Q: What does r2SCAN on HSE06 geometries give for a pair made of Al-site Hf and O-site N (Hf_Al–N_O) in theta-Al2O3 (charge -1, spin 1/2, on the Al site with 6 O at a mean 1.93 Å and the O site with 4 Al at a mean 1.93 Å, about Cs symmetry, nucleus: O with 2 Al at 1.75 to 1.80 Å and 1 Hf at 2.04 Å, 2.04 Å from the atom with the most spin, mean of 2 alike)?
A: The ¹⁷O quadrupolar coupling constant CQ is -1.50 MHz and the spin density integrated over the atom's Voronoi cell is 0.077 electrons.

Q: What does hybrid DFT (HSE06) give for Ge-site Sc (Sc_Ge) in argutite (GeO2) (charge 0, spin 1/2, about Cs symmetry, nucleus: O with 2 Ge at 1.82 to 1.84 Å and 1 Sc at 2.02 Å, 2.86 Å from the atom with the most spin, mean of 2 alike) (remark: the sign means little, as η is near 1)?
A: The ¹⁷O quadrupolar coupling constant CQ is 5.77 MHz and the quadrupole asymmetry parameter is 0.90.

Task: estimate the DD-PBE0 on HSE06 geometries result for Li on Mg's site next to N on O's site in MgO (space group Fm-3m) (charge +1, spin 1/2, about C1 symmetry, nucleus: O with 6 Mg at 2.09 to 2.16 Å, 2.77 Å from the atom with the most spin) (remark: this charge is never the stable one; the sign means little, as η is near 1).
Answer: ¹⁷O quadrupolar coupling constant CQ -0.73 MHz

Task: estimate the r2SCAN on HSE06 geometries result for C on Si's site next to interstitial Na in α-quartz SiO2 (space group P3221) (charge 0, spin 1/2, about C1 symmetry, nucleus: O with 1 C at 1.38 Å, 1 Si at 1.65 Å and 1 Na at 2.28 Å, 1.38 Å from the atom with the most spin).
Answer: ¹⁷O quadrupolar coupling constant CQ -8.90 MHz and spin density integrated over the atom's Voronoi cell 0.078 electrons